Relaxed structures from a DFT study of Re on Pt's site at the coherent twin boundary on (111) in Pt (Fm-3m)

They can include metastable forms and reference structures, such as a clean host or a free molecule. Learned potentials proposed many of the starting structures, and made any amorphous part.

A guest at one site (Pt191Re), relaxed in r2SCAN:
192
Lattice="8.3613 -4.8274 0 0 9.6548 0 0 0 36.4897" pbc="T T T"
Pt 5.574 -3.218 2.235
Pt 6.966 -0.804 2.232
Pt 6.969 4.024 2.232
Pt 0 6.437 2.235
Pt 2.787 6.435 2.232
Pt 1.395 -0.804 2.253
Pt 4.179 -0.804 2.253
Pt 0.001 1.61 2.253
Pt 2.787 1.609 2.27
Pt 5.573 1.61 2.253
Pt 1.393 4.021 2.253
Pt 4.181 4.021 2.253
Pt 2.787 -1.589 4.535
Pt 5.59 -1.613 4.51
Pt 1.39 0.803 4.547
Pt 4.184 0.803 4.547
Pt 6.979 0.793 4.51
Pt 0.018 3.208 4.535
Pt 2.787 3.222 4.547
Pt 5.556 3.208 4.535
Pt 8.345 3.214 4.51
Pt 1.398 5.648 4.51
Pt 4.176 5.648 4.51
Pt 6.956 5.62 4.51
Pt 4.188 -2.393 6.788
Pt 6.982 -2.431 6.788
Pt 5.606 -0.018 6.782
Pt 6.953 2.397 6.788
Pt 0.022 4.824 6.788
Pt 5.552 4.824 6.788
Pt 8.329 4.809 6.782
Pt 2.787 4.864 6.782
Pt 1.386 7.262 6.788
Pt 2.787 0.031 6.853
Pt 1.421 2.398 6.853
Pt 4.154 2.398 6.853
Pt 5.574 -3.218 9.085
Pt 1.404 -0.765 9.085
Pt 4.17 -0.765 9.085
Pt 6.98 -0.811 9.085
Pt 0.039 1.599 9.085
Re 2.787 1.609 9.085
Pt 5.535 1.599 9.085
Pt 1.422 3.994 9.085
Pt 4.152 3.994 9.085
Pt 6.956 4.016 9.085
Pt 0 6.437 9.085
Pt 2.787 6.45 9.085
Pt 2.787 0.031 11.318
Pt 1.421 2.398 11.318
Pt 4.154 2.398 11.318
Pt 4.188 -2.393 11.382
Pt 6.982 -2.431 11.382
Pt 5.606 -0.018 11.389
Pt 6.953 2.397 11.382
Pt 0.022 4.824 11.382
Pt 5.552 4.824 11.382
Pt 8.329 4.809 11.389
Pt 2.787 4.864 11.389
Pt 1.386 7.262 11.382
Pt 2.787 -1.589 13.636
Pt 1.39 0.803 13.623
Pt 4.184 0.803 13.623
Pt 0.018 3.208 13.636
Pt 2.787 3.222 13.623
Pt 5.556 3.208 13.636
Pt 5.59 -1.613 13.66
Pt 6.979 0.793 13.66
Pt 8.345 3.214 13.66
Pt 1.398 5.648 13.66
Pt 4.176 5.648 13.66
Pt 6.956 5.62 13.66
Pt 5.574 -3.218 15.936
Pt 1.395 -0.804 15.917
Pt 4.179 -0.804 15.917
Pt 6.966 -0.804 15.939
Pt 0.001 1.61 15.917
Pt 2.787 1.609 15.9
Pt 5.573 1.61 15.917
Pt 1.393 4.021 15.917
Pt 4.181 4.021 15.917
Pt 6.969 4.024 15.939
Pt 0 6.437 15.936
Pt 2.787 6.435 15.939
Pt 4.181 -2.412 18.207
Pt 6.969 -2.414 18.207
Pt 0.003 0.002 18.205
Pt 2.787 0.002 18.192
Pt 5.571 0.002 18.205
Pt 1.395 2.413 18.192
Pt 4.179 2.413 18.192
Pt 6.966 2.413 18.207
Pt 0.001 4.827 18.207
Pt 2.787 4.824 18.205
Pt 5.573 4.827 18.207
Pt 1.394 7.243 18.207
Pt 6.967 -4.023 20.483
Pt 2.787 -1.608 20.479
Pt 5.575 -1.609 20.483
Pt 1.394 0.805 20.473
Pt 4.181 0.805 20.473
Pt 6.968 0.804 20.483
Pt 0.001 3.218 20.479
Pt 2.787 3.218 20.473
Pt 5.573 3.218 20.479
Pt 1.394 5.633 20.483
Pt 4.181 5.633 20.483
Pt -0.001 8.045 20.483
Pt 2.787 1.609 22.747
Pt 5.574 -3.218 22.759
Pt 1.393 -0.804 22.755
Pt 4.181 -0.804 22.755
Pt 6.969 -0.805 22.757
Pt 0.001 1.609 22.755
Pt 5.574 1.609 22.755
Pt 1.394 4.023 22.755
Pt 4.18 4.023 22.755
Pt 6.967 4.022 22.757
Pt 0 6.437 22.759
Pt 2.787 6.438 22.757
Pt 4.181 -2.413 25.029
Pt 6.969 -2.414 25.029
Pt 0 0 25.028
Pt 2.787 0.001 25.025
Pt 5.574 0 25.028
Pt 1.395 2.413 25.025
Pt 4.179 2.413 25.025
Pt 6.967 2.413 25.029
Pt 0.001 4.827 25.029
Pt 2.787 4.828 25.028
Pt 5.573 4.827 25.029
Pt 1.394 7.242 25.029
Pt 6.968 -4.023 27.33
Pt 2.787 -1.61 27.33
Pt 5.574 -1.609 27.33
Pt 1.394 0.805 27.33
Pt 4.18 0.805 27.33
Pt 6.968 0.805 27.33
Pt -0.001 3.219 27.33
Pt 2.787 3.218 27.33
Pt 5.575 3.219 27.33
Pt 1.394 5.632 27.33
Pt 4.181 5.632 27.33
Pt 0 8.046 27.33
Pt 4.181 -2.413 29.632
Pt 6.969 -2.414 29.632
Pt 0 0 29.632
Pt 2.787 0.001 29.635
Pt 5.574 0 29.632
Pt 1.395 2.413 29.635
Pt 4.179 2.413 29.635
Pt 6.967 2.413 29.632
Pt 0.001 4.827 29.632
Pt 2.787 4.828 29.632
Pt 5.573 4.827 29.632
Pt 1.394 7.242 29.632
Pt 5.574 -3.218 31.902
Pt 1.393 -0.804 31.906
Pt 4.181 -0.804 31.906
Pt 6.969 -0.805 31.903
Pt 0.001 1.609 31.906
Pt 2.787 1.609 31.914
Pt 5.574 1.609 31.906
Pt 1.394 4.023 31.906
Pt 4.18 4.023 31.906
Pt 6.967 4.022 31.903
Pt 0 6.437 31.902
Pt 2.787 6.438 31.903
Pt 6.967 -4.023 34.177
Pt 2.787 -1.608 34.181
Pt 5.575 -1.609 34.177
Pt 1.394 0.805 34.187
Pt 4.181 0.805 34.187
Pt 6.968 0.804 34.177
Pt 0.001 3.218 34.181
Pt 2.787 3.218 34.187
Pt 5.573 3.218 34.181
Pt 1.394 5.633 34.177
Pt 4.181 5.633 34.177
Pt -0.001 8.045 34.177
Pt 4.181 -2.412 36.454
Pt 6.969 -2.414 36.454
Pt 0.003 0.002 36.456
Pt 2.787 0.002 36.469
Pt 5.571 0.002 36.456
Pt 1.395 2.413 36.469
Pt 4.179 2.413 36.469
Pt 6.966 2.413 36.454
Pt 0.001 4.827 36.454
Pt 2.787 4.824 36.456
Pt 5.573 4.827 36.454
Pt 1.394 7.243 36.454

A guest at one site (Pt191Re), relaxed in r2SCAN:
192
Lattice="8.3613 -4.8274 0 0 9.6548 0 0 0 36.4897" pbc="T T T"
Pt 4.192 -0.815 2.235
Pt 6.971 -0.79 2.235
Pt 5.56 1.604 2.235
Pt 1.391 4.038 2.235
Pt 4.169 4.013 2.235
Pt 2.801 6.432 2.235
Pt 5.587 -3.226 2.256
Pt 1.397 -0.807 2.269
Pt 0 1.614 2.269
Pt 2.774 1.602 2.256
Pt 6.964 4.021 2.269
Pt 0 6.451 2.256
Pt 2.82 -1.628 4.507
Pt 5.6 -1.616 4.519
Pt 4.162 0.785 4.519
Pt 6.961 0.831 4.519
Pt 2.761 3.211 4.519
Pt 5.541 3.199 4.507
Pt 0 3.256 4.507
Pt 4.2 5.613 4.519
Pt 1.401 5.658 4.519
Pt 6.996 -4.039 4.57
Pt 1.365 0.788 4.57
Pt 0 8.079 4.57
Pt 6.993 -2.451 6.787
Pt 4.188 -2.418 6.78
Re 0 0 6.801
Pt 2.742 -0.004 6.787
Pt 5.574 0 6.774
Pt 1.368 2.377 6.787
Pt 4.173 2.41 6.78
Pt 6.987 2.454 6.787
Pt 0 4.836 6.78
Pt 2.787 4.827 6.774
Pt 5.619 4.824 6.787
Pt 1.374 7.282 6.787
Pt 1.375 -0.794 9.041
Pt 0 1.588 9.041
Pt 6.986 4.034 9.041
Pt 5.544 -3.201 9.095
Pt 4.17 -0.789 9.071
Pt 6.96 -0.821 9.071
Pt 2.817 1.627 9.095
Pt 5.593 1.611 9.071
Pt 1.401 4.006 9.071
Pt 4.191 4.038 9.071
Pt 0 6.402 9.095
Pt 2.769 6.438 9.071
Pt 4.179 -2.413 11.383
Pt 6.972 -2.417 11.374
Pt 0 0 11.379
Pt 2.782 -0.002 11.374
Pt 5.574 0 11.377
Pt 1.389 2.411 11.374
Pt 4.182 2.414 11.383
Pt 6.968 2.419 11.374
Pt 0 4.826 11.383
Pt 2.787 4.827 11.377
Pt 5.579 4.825 11.374
Pt 1.393 7.246 11.374
Pt 6.965 -4.021 13.649
Pt 2.786 -1.609 13.648
Pt 1.396 0.806 13.649
Pt 0 3.217 13.648
Pt 5.575 3.219 13.648
Pt 0 8.042 13.649
Pt 5.572 -1.608 13.656
Pt 4.183 0.806 13.656
Pt 6.967 0.802 13.656
Pt 2.789 3.22 13.656
Pt 1.394 5.629 13.656
Pt 4.178 5.633 13.656
Pt 5.574 -3.218 15.929
Pt 1.393 -0.804 15.924
Pt 4.179 -0.804 15.93
Pt 6.968 -0.806 15.93
Pt 0 1.608 15.924
Pt 2.787 1.609 15.929
Pt 5.575 1.61 15.93
Pt 1.393 4.021 15.93
Pt 4.182 4.023 15.93
Pt 6.968 4.023 15.924
Pt 0 6.436 15.929
Pt 2.786 6.438 15.93
Pt 4.181 -2.414 18.206
Pt 6.968 -2.414 18.204
Pt 0 0 18.202
Pt 2.787 0 18.204
Pt 5.574 0 18.207
Pt 1.393 2.414 18.204
Pt 4.18 2.414 18.206
Pt 6.968 2.414 18.204
Pt 0 4.828 18.206
Pt 2.787 4.827 18.207
Pt 5.574 4.827 18.204
Pt 1.394 7.241 18.204
Pt 6.968 -4.023 20.48
Pt 2.787 -1.609 20.482
Pt 5.574 -1.609 20.482
Pt 1.393 0.805 20.48
Pt 4.18 0.804 20.482
Pt 6.968 0.805 20.482
Pt 0 3.218 20.482
Pt 2.787 3.218 20.482
Pt 5.574 3.218 20.482
Pt 1.394 5.632 20.482
Pt 4.181 5.632 20.482
Pt 0 8.046 20.48
Pt 5.575 -3.219 22.757
Pt 1.393 -0.804 22.756
Pt 4.181 -0.805 22.757
Pt 6.968 -0.805 22.757
Pt 0 1.609 22.756
Pt 2.787 1.609 22.757
Pt 5.574 1.609 22.757
Pt 1.393 4.023 22.757
Pt 4.181 4.023 22.757
Pt 6.968 4.023 22.756
Pt 0 6.437 22.757
Pt 2.787 6.437 22.757
Pt 4.181 -2.414 25.029
Pt 6.968 -2.414 25.029
Pt 0 0 25.03
Pt 2.787 0 25.029
Pt 5.574 0 25.028
Pt 1.393 2.413 25.029
Pt 4.181 2.414 25.029
Pt 6.968 2.414 25.029
Pt 0 4.827 25.029
Pt 2.787 4.827 25.028
Pt 5.575 4.827 25.029
Pt 1.393 7.242 25.029
Pt 6.968 -4.023 27.333
Pt 2.787 -1.609 27.331
Pt 5.575 -1.609 27.33
Pt 1.393 0.805 27.333
Pt 4.181 0.804 27.33
Pt 6.967 0.805 27.33
Pt 0 3.218 27.331
Pt 2.787 3.218 27.33
Pt 5.574 3.218 27.331
Pt 1.394 5.632 27.33
Pt 4.181 5.632 27.33
Pt 0 8.046 27.333
Pt 4.182 -2.414 29.631
Pt 6.968 -2.414 29.634
Pt 0 0 29.64
Pt 2.787 0 29.634
Pt 5.574 0 29.63
Pt 1.393 2.413 29.634
Pt 4.18 2.413 29.631
Pt 6.968 2.414 29.634
Pt 0 4.828 29.631
Pt 2.787 4.827 29.63
Pt 5.575 4.827 29.634
Pt 1.394 7.242 29.634
Pt 5.575 -3.219 31.905
Pt 1.394 -0.805 31.91
Pt 4.181 -0.805 31.902
Pt 6.968 -0.804 31.902
Pt 0 1.609 31.91
Pt 2.786 1.609 31.905
Pt 5.574 1.609 31.902
Pt 1.394 4.023 31.902
Pt 4.18 4.023 31.902
Pt 6.968 4.023 31.91
Pt 0 6.437 31.905
Pt 2.787 6.436 31.902
Pt 6.969 -4.023 34.188
Pt 2.784 -1.607 34.179
Pt 5.576 -1.61 34.177
Pt 1.392 0.804 34.188
Pt 4.179 0.804 34.177
Pt 6.967 0.806 34.177
Pt 0 3.215 34.179
Pt 2.786 3.218 34.177
Pt 5.577 3.22 34.179
Pt 1.394 5.634 34.177
Pt 4.182 5.631 34.177
Pt 0 8.047 34.188
Pt 4.178 -2.412 36.444
Pt 5.574 0 36.449
Pt 4.183 2.415 36.444
Pt 0 4.824 36.444
Pt 2.787 4.827 36.449
Pt 6.967 -2.416 36.464
Pt 0 0 36.479
Pt 2.785 0.002 36.464
Pt 1.394 2.411 36.464
Pt 6.97 2.414 36.464
Pt 5.576 4.829 36.464
Pt 1.391 7.242 36.464

A guest at one site (Pt191Re), relaxed in r2SCAN:
192
Lattice="8.3613 -4.8274 0 0 9.6548 0 0 0 36.4897" pbc="T T T"
Pt 4.213 -0.823 2.232
Pt 6.992 -0.81 2.246
Pt 5.557 1.591 2.246
Pt 8.354 1.633 2.246
Pt 4.157 4.017 2.246
Pt 6.936 4.004 2.232
Pt 1.394 4.06 2.232
Pt 5.591 6.418 2.246
Pt 2.794 6.46 2.246
Pt 1.394 -0.773 2.289
Pt 0.027 1.593 2.289
Pt 2.76 1.593 2.289
Pt 7.013 -4.024 4.513
Pt 2.765 -1.57 4.513
Pt 5.575 -1.61 4.512
Re 1.394 0.805 4.522
Pt 4.136 0.804 4.513
Pt 6.968 0.805 4.513
Pt 0.023 3.18 4.513
Pt 2.764 3.18 4.513
Pt 5.573 3.218 4.512
Pt 1.394 5.633 4.512
Pt 4.181 5.632 4.513
Pt 0.022 8.085 4.513
Pt 0.025 0.015 6.74
Pt 2.762 0.015 6.74
Pt 1.394 2.385 6.74
Pt 6.937 -2.396 6.79
Pt 5.559 0.017 6.775
Pt 8.354 -0.021 6.775
Pt 4.211 2.431 6.79
Pt 6.99 2.418 6.775
Pt 2.794 4.806 6.775
Pt 5.589 4.844 6.775
Pt 1.394 7.206 6.79
Pt 4.159 7.246 6.775
Pt 8.359 -3.217 9.06
Pt 4.186 -0.808 9.07
Pt 6.967 -0.802 9.089
Pt 2.789 1.611 9.06
Pt 5.577 1.609 9.089
Pt 8.359 1.607 9.089
Pt 1.394 4.029 9.07
Pt 4.182 4.026 9.089
Pt 6.962 4.02 9.07
Pt 2.789 6.434 9.089
Pt 5.571 6.436 9.089
Pt 1.394 8.847 9.06
Pt 4.18 -2.413 11.389
Pt 6.971 -2.416 11.38
Pt 0 0 11.369
Pt 2.787 0 11.369
Pt 5.574 0 11.389
Pt 1.394 2.414 11.369
Pt 4.177 2.412 11.38
Pt 6.968 2.414 11.389
Pt 0 4.827 11.389
Pt 2.787 4.827 11.389
Pt 5.574 4.827 11.389
Pt 1.394 7.245 11.38
Pt 1.394 0.805 13.643
Pt 6.969 -4.024 13.652
Pt 2.788 -1.608 13.652
Pt 5.576 -1.61 13.657
Pt 4.18 0.803 13.652
Pt 6.968 0.805 13.663
Pt 0.002 3.218 13.652
Pt 2.786 3.218 13.652
Pt 5.572 3.217 13.657
Pt 1.394 5.635 13.657
Pt 4.181 5.632 13.663
Pt -0.001 8.047 13.652
Pt 5.575 -3.218 15.932
Pt 1.394 -0.804 15.925
Pt 4.18 -0.804 15.929
Pt 6.968 -0.805 15.932
Pt 0.001 1.609 15.925
Pt 2.786 1.609 15.925
Pt 5.573 1.609 15.932
Pt 1.394 4.022 15.929
Pt 4.18 4.022 15.932
Pt 6.968 4.023 15.929
Pt 0.001 6.437 15.932
Pt 2.787 6.437 15.932
Pt 4.181 -2.414 18.207
Pt 6.969 -2.414 18.206
Pt 0 0 18.204
Pt 2.787 0 18.204
Pt 5.574 0 18.207
Pt 1.394 2.413 18.204
Pt 4.18 2.413 18.206
Pt 6.967 2.414 18.207
Pt 0 4.828 18.207
Pt 2.787 4.828 18.207
Pt 5.574 4.827 18.207
Pt 1.394 7.242 18.206
Pt 6.968 -4.023 20.482
Pt 2.787 -1.609 20.482
Pt 5.575 -1.609 20.483
Pt 1.394 0.805 20.481
Pt 4.18 0.804 20.482
Pt 6.968 0.805 20.484
Pt 0 3.218 20.482
Pt 2.787 3.218 20.482
Pt 5.574 3.218 20.483
Pt 1.394 5.632 20.483
Pt 4.181 5.632 20.484
Pt 0 8.046 20.482
Pt 5.575 -3.218 22.758
Pt 1.394 -0.804 22.758
Pt 4.181 -0.805 22.758
Pt 6.968 -0.805 22.758
Pt 0 1.609 22.758
Pt 2.787 1.609 22.758
Pt 5.574 1.609 22.758
Pt 1.394 4.023 22.758
Pt 4.18 4.023 22.758
Pt 6.968 4.023 22.758
Pt 0 6.437 22.758
Pt 2.787 6.437 22.758
Pt 4.18 -2.413 25.029
Pt 6.968 -2.414 25.029
Pt 0.001 0.001 25.031
Pt 2.786 0.001 25.031
Pt 5.574 0 25.029
Pt 1.394 2.413 25.031
Pt 4.18 2.413 25.029
Pt 6.968 2.414 25.029
Pt 0 4.827 25.029
Pt 2.787 4.827 25.029
Pt 5.575 4.827 25.029
Pt 1.394 7.242 25.029
Pt 6.968 -4.023 27.332
Pt 2.787 -1.609 27.332
Pt 5.574 -1.609 27.33
Pt 1.394 0.805 27.338
Pt 4.181 0.804 27.332
Pt 6.968 0.805 27.329
Pt 0 3.218 27.332
Pt 2.787 3.218 27.332
Pt 5.574 3.218 27.33
Pt 1.394 5.632 27.33
Pt 4.181 5.632 27.329
Pt 0 8.046 27.332
Pt 4.181 -2.414 29.631
Pt 6.968 -2.414 29.634
Pt 0 0 29.638
Pt 2.787 0 29.638
Pt 5.575 0 29.631
Pt 1.394 2.414 29.638
Pt 4.18 2.413 29.634
Pt 6.968 2.413 29.631
Pt 0 4.828 29.631
Pt 2.787 4.828 29.631
Pt 5.574 4.827 29.631
Pt 1.394 7.242 29.634
Pt 5.575 -3.219 31.902
Pt 1.394 -0.803 31.913
Pt 4.178 -0.803 31.904
Pt 6.969 -0.805 31.902
Pt 0.001 1.609 31.913
Pt 2.786 1.609 31.913
Pt 5.573 1.608 31.902
Pt 1.394 4.019 31.904
Pt 4.179 4.022 31.902
Pt 6.971 4.025 31.904
Pt 0 6.438 31.902
Pt 2.787 6.438 31.902
Pt 6.969 -4.021 34.187
Pt 2.785 -1.609 34.187
Pt 5.572 -1.608 34.168
Pt 1.394 0.805 34.201
Pt 4.179 0.806 34.187
Pt 6.968 0.805 34.173
Pt -0.001 3.216 34.187
Pt 2.788 3.216 34.187
Pt 5.577 3.22 34.168
Pt 1.394 5.629 34.168
Pt 4.181 5.632 34.173
Pt 0.002 8.046 34.187
Pt 4.194 -2.418 36.449
Pt 5.585 -0.009 36.449
Pt 6.955 2.409 36.449
Pt 0.002 4.841 36.449
Pt 2.785 4.841 36.449
Pt 5.563 4.818 36.449
Pt 6.979 -2.42 36.468
Pt 2.791 -0.002 36.48
Pt 1.394 2.418 36.48
Pt 4.17 2.407 36.468
Pt 8.357 4.825 36.48
Pt 1.394 7.254 36.468

A guest at one site (Pt191Re), relaxed in r2SCAN:
192
Lattice="8.3613 -4.8274 0 0 9.6548 0 0 0 36.4897" pbc="T T T"
Pt 2.787 0.031 0.011
Pt 1.42 2.398 0.011
Pt 4.154 2.398 0.011
Pt 5.574 -3.218 2.239
Pt 1.416 -0.766 2.239
Pt 4.158 -0.766 2.239
Pt 6.967 -0.804 2.239
Pt 0.045 1.609 2.239
Re 2.787 1.609 2.238
Pt 5.53 1.609 2.239
Pt 1.416 3.984 2.239
Pt 4.159 3.984 2.239
Pt 6.968 4.023 2.239
Pt 0 6.437 2.239
Pt 2.787 6.436 2.239
Pt 6.984 -4.005 4.506
Pt 5.55 -1.604 4.506
Pt 8.33 -1.591 4.52
Pt 1.421 0.82 4.464
Pt 4.153 0.82 4.464
Pt 6.951 0.823 4.506
Pt 2.787 3.187 4.464
Pt 5.605 3.236 4.52
Pt 1.386 5.608 4.506
Pt 4.188 5.608 4.506
Pt 2.787 8.01 4.52
Pt 0.024 8.051 4.506
Pt 6.956 -2.404 6.788
Pt 0.012 0.007 6.769
Pt 2.787 -0.006 6.759
Pt 5.562 0.007 6.769
Pt 8.347 0.005 6.788
Pt 1.389 2.417 6.759
Pt 4.186 2.417 6.759
Pt 6.98 2.424 6.788
Pt 2.787 4.813 6.769
Pt 5.589 4.833 6.788
Pt 1.396 7.226 6.788
Pt 4.178 7.226 6.788
Pt 5.574 -3.218 9.09
Pt 1.387 -0.799 9.075
Pt 4.187 -0.799 9.075
Pt 6.983 -0.813 9.096
Pt 0.001 1.601 9.075
Pt 2.787 1.609 9.058
Pt 5.573 1.601 9.075
Pt 1.401 4.026 9.075
Pt 4.173 4.026 9.075
Pt 6.952 4.014 9.096
Pt 0 6.437 9.09
Pt 2.787 6.454 9.096
Pt 4.183 -2.409 11.389
Pt 6.971 -2.418 11.389
Pt 2.787 0.002 11.374
Pt 5.576 -0.001 11.383
Pt 1.395 2.413 11.374
Pt 4.179 2.413 11.374
Pt 6.965 2.41 11.389
Pt 0.005 4.827 11.389
Pt 2.787 4.829 11.383
Pt 5.569 4.827 11.389
Pt 8.36 4.826 11.383
Pt 1.391 7.246 11.389
Pt 6.968 -4.023 13.658
Pt 2.787 -1.607 13.656
Pt 5.574 -1.609 13.658
Pt 1.394 0.805 13.651
Pt 4.18 0.805 13.651
Pt 6.968 0.804 13.658
Pt 0.002 3.217 13.656
Pt 2.787 3.218 13.651
Pt 5.573 3.217 13.656
Pt 1.394 5.632 13.658
Pt 4.18 5.632 13.658
Pt 0 8.046 13.658
Pt 5.574 -3.218 15.932
Pt 1.394 -0.804 15.93
Pt 4.18 -0.804 15.93
Pt 6.968 -0.804 15.93
Pt 0.001 1.609 15.93
Pt 2.787 1.609 15.927
Pt 5.573 1.609 15.93
Pt 1.394 4.022 15.93
Pt 4.18 4.022 15.93
Pt 6.968 4.023 15.93
Pt 0 6.437 15.932
Pt 2.787 6.436 15.93
Pt 4.181 -2.414 18.207
Pt 6.968 -2.414 18.207
Pt 0 0 18.207
Pt 2.787 0 18.206
Pt 5.574 0 18.207
Pt 1.394 2.414 18.206
Pt 4.18 2.414 18.206
Pt 6.968 2.414 18.207
Pt 0 4.827 18.207
Pt 2.787 4.827 18.207
Pt 5.574 4.827 18.207
Pt 1.394 7.241 18.207
Pt 6.968 -4.023 20.484
Pt 2.787 -1.609 20.484
Pt 5.574 -1.609 20.484
Pt 1.394 0.805 20.484
Pt 4.18 0.805 20.484
Pt 6.968 0.804 20.484
Pt 0 3.218 20.484
Pt 2.787 3.218 20.484
Pt 5.574 3.218 20.484
Pt 1.394 5.632 20.484
Pt 4.18 5.632 20.484
Pt 0 8.046 20.484
Pt 5.574 -3.218 22.757
Pt 1.394 -0.804 22.759
Pt 4.18 -0.804 22.759
Pt 6.967 -0.804 22.758
Pt 0 1.609 22.759
Pt 2.787 1.609 22.76
Pt 5.574 1.609 22.759
Pt 1.394 4.022 22.759
Pt 4.181 4.022 22.759
Pt 6.968 4.023 22.758
Pt 0 6.437 22.757
Pt 2.787 6.436 22.758
Pt 4.18 -2.414 25.029
Pt 6.968 -2.413 25.029
Pt 0.001 0.001 25.03
Pt 2.787 0.001 25.033
Pt 5.573 0.001 25.03
Pt 1.394 2.413 25.033
Pt 4.18 2.413 25.033
Pt 6.968 2.414 25.029
Pt 0 4.827 25.029
Pt 2.787 4.826 25.03
Pt 5.575 4.827 25.029
Pt 1.394 7.241 25.029
Pt 6.968 -4.023 27.33
Pt 2.787 -1.61 27.332
Pt 5.574 -1.609 27.33
Pt 1.393 0.804 27.337
Pt 4.181 0.804 27.337
Pt 6.968 0.805 27.33
Pt 0 3.219 27.332
Pt 2.787 3.219 27.337
Pt 5.575 3.219 27.332
Pt 1.393 5.632 27.33
Pt 4.181 5.632 27.33
Pt 0 8.045 27.33
Pt 4.181 -2.412 29.631
Pt 6.969 -2.415 29.631
Pt 0.003 0.002 29.633
Pt 2.787 0.001 29.641
Pt 5.571 0.002 29.633
Pt 1.395 2.413 29.641
Pt 4.18 2.413 29.641
Pt 6.966 2.413 29.631
Pt 0.002 4.827 29.631
Pt 2.787 4.824 29.633
Pt 5.573 4.827 29.631
Pt 1.393 7.243 29.631
Pt 5.574 -3.218 31.899
Pt 1.396 -0.804 31.913
Pt 4.178 -0.804 31.913
Pt 6.965 -0.803 31.894
Pt 0.001 1.611 31.913
Pt 2.787 1.609 31.925
Pt 5.573 1.611 31.913
Pt 1.393 4.021 31.913
Pt 4.181 4.021 31.913
Pt 6.97 4.024 31.894
Pt 0 6.437 31.899
Pt 2.787 6.433 31.894
Pt 2.787 -1.597 34.192
Pt 5.587 -1.614 34.173
Pt 1.389 0.802 34.202
Pt 4.185 0.802 34.202
Pt 6.978 0.796 34.173
Pt 0.011 3.212 34.192
Pt 2.787 3.223 34.202
Pt 5.563 3.212 34.192
Pt 8.348 3.213 34.173
Pt 1.396 5.646 34.173
Pt 4.178 5.646 34.173
Pt 6.957 5.623 34.173
Pt 5.606 -0.018 36.446
Pt 8.33 4.809 36.446
Pt 2.787 4.864 36.446
Pt 4.188 -2.391 36.46
Pt 6.984 -2.431 36.46
Pt 6.952 2.396 36.46
Pt 0.023 4.822 36.46
Pt 5.551 4.822 36.46
Pt 1.386 7.264 36.46
